Simulation summary

hexagonal magnesium diboride by PBEsol -> DOS within ~0.2 eV of E$_F$ 0.235 states/eV per atom, mean magnitude of the group velocity on the Fermi surface 8.388 10⁵ m/s
iron monoaluminide (space group Pm-3m, no. 221), biaxially strained by -2% in the (001) plane by PBE -> magnetization M 0.4 μB per atom